{"formula": "Ti3AlC(001)/m-HfO2(001)/Ti3AlC(001) stack", "case": "model's 6 Al atoms bonded to eight Ti and one Hf in the electrode in a stack", "xc": "PBEsol on r²SCAN geometries", "remark": "atoms' shifts narrowly missed their lab check; one small model of the interface; the stack's own moments are left out; the frozen core made Al's shifts 12% off in test molecules", "avg. Al 2p ΔBE (initial state, vs. electrode-interior avg.) [eV]": -0.23, "minimum initial-state Al 2p core-level shift relative to the mean line inside the electrode [eV]": -0.38, "maximum initial-state ΔEB(Al 2p) relative to the mean EB inside the electrode [eV]": 0.11}
{"formula": "Al2O3/InAs(001) stack (In-terminated substrate)", "case": "model's 18 Al atoms bonded to five O in the amorphous Al2O3 in a stack", "xc": "PBEsol on HSE06 geometries", "remark": "atoms' shifts narrowly missed their lab check; one small model of the interface; the frozen core made Al's shifts 12% off in test molecules", "mean initial-state Al 2p core-level shift (CLS), referenced to the average BE inside the a-Al2O3 [eV]": -0.02, "min. initial-state Al 2p CLS (vs. a-Al2O3 interior average) [eV]": -0.70, "maximum initial-state Al 2p XPS chemical shift, measured from the mean peak position inside the amorphous Al2O3 [eV]": 0.75}
{"formula": "amorphous Al2O3 on SnO(001)", "case": "model's 21 Al atoms bonded to five O in the amorphous Al2O3 in a stack", "xc": "PBEsol on HSE06+D3(BJ) geometries", "remark": "atoms' shifts narrowly missed their lab check; one small model of the interface; the frozen core made Al's shifts 12% off in test molecules", "mean initial-state Al 2p core-level shift (CLS), referenced to the average BE inside the a-Al2O3 [eV]": 0.11, "min. initial-state Al 2p CLS (vs. a-Al2O3 interior average) [eV]": -0.73, "maximum initial-state Al 2p XPS chemical shift, measured from the mean peak position inside the amorphous Al2O3 [eV]": 0.93}
{"formula": "Al2O3 (amorphous) between the (110) faces of two tungsten electrodes", "case": "model's 26 Al atoms bonded to four O in the amorphous Al2O3 in a stack", "xc": "PBEsol on r²SCAN geometries", "remark": "atoms' shifts narrowly missed their lab check; one small model of the interface; the stack has a lower, rebuilt form; the shift's zero is unsure by a few tenths of an eV; the frozen core made Al's shifts 12% off in test molecules", "Al 2p ΔBE (initial state, mean) vs. the a-Al2O3 average at 3–5.5 Å from the metal [eV]": -0.07, "minimum initial-state Al 2p binding energy minus the mean value in the amorphous Al2O3 layer 3–5.5 Å from the metal [eV]": -0.77, "highest Al 2p binding energy shift in the initial-state approximation, relative to the average binding energy in amorphous Al2O3 at 3–5.5 Å from the metal [eV]": 0.91}
{"formula": "amorphous Al2O3 on amorphous In3GaZn2O8", "case": "model's 5 Al atoms bonded to six O in the amorphous Al2O3 in a stack", "xc": "PBEsol on HSE06 geometries", "remark": "atoms' shifts narrowly missed their lab check; one small model of the interface; the frozen core made Al's shifts 12% off in test molecules", "mean initial-state Al 2p core-level shift (CLS), referenced to the average BE inside the a-Al2O3 [eV]": 0.10, "min. initial-state Al 2p CLS (vs. a-Al2O3 interior average) [eV]": -0.21, "maximum initial-state Al 2p XPS chemical shift, measured from the mean peak position inside the amorphous Al2O3 [eV]": 0.58}
{"formula": "GaN(0001)–Al2O3 interface structure", "case": "model's 5 Al atoms bonded to four O and one N in the amorphous Al2O3 in a stack", "xc": "PBEsol on HSE06 geometries", "remark": "atoms' shifts narrowly missed their lab check; one small model of the interface; the glass has partly ordered; the frozen core made Al's shifts 12% off in test molecules", "mean initial-state Al 2p core-level shift (CLS), referenced to the average BE inside the a-Al2O3 [eV]": 0.36, "min. initial-state Al 2p CLS (vs. a-Al2O3 interior average) [eV]": 0.10, "maximum initial-state Al 2p XPS chemical shift, measured from the mean peak position inside the amorphous Al2O3 [eV]": 0.70}
{"formula": "Al2O3 on 4H-SiC(0001)", "case": "model's 19 Al atoms bonded to four O in the amorphous Al2O3 in a stack", "xc": "PBEsol on HSE06 geometries", "remark": "atoms' shifts narrowly missed their lab check; one small model of the interface; the frozen core made Al's shifts 12% off in test molecules", "mean initial-state Al 2p core-level shift (CLS), referenced to the average BE inside the a-Al2O3 [eV]": 0.12, "min. initial-state Al 2p CLS (vs. a-Al2O3 interior average) [eV]": -0.77, "maximum initial-state Al 2p XPS chemical shift, measured from the mean peak position inside the amorphous Al2O3 [eV]": 1.24}
{"formula": "amorphous Al2O3 on cubic bixbyite In2O3(001)", "case": "model's 16 Al atoms bonded to five O in the amorphous Al2O3 in a stack", "xc": "PBEsol on HSE06 geometries", "remark": "atoms' shifts narrowly missed their lab check; one small model of the interface; the frozen core made Al's shifts 12% off in test molecules", "mean initial-state Al 2p core-level shift (CLS), referenced to the average BE inside the a-Al2O3 [eV]": 0.04, "min. initial-state Al 2p CLS (vs. a-Al2O3 interior average) [eV]": -0.36, "maximum initial-state Al 2p XPS chemical shift, measured from the mean peak position inside the amorphous Al2O3 [eV]": 1.00}